Simulation summary

r2SCAN meta-GGA run on perovskite potassium nickel trifluoride (Pm-3m, no. 221) finished: bulk modulus = 86 GPa [experiment: bulk modulus 85.07 GPa (perovskite, 298 K, adiabatic, ultrasonic pulse)]
r2SCAN+rVV10 run on As1 Cs1 Pb1 (P3m1, no. 156) finished: bulk modulus = 25 GPa
r2SCAN meta-GGA run on Pd2HgIn (Fm-3m) finished: bulk modulus = 134 GPa
r2SCAN+rVV10 run on As2 Au3 K2 Rb1 (R-3m, no. 166) finished: bulk modulus = 29 GPa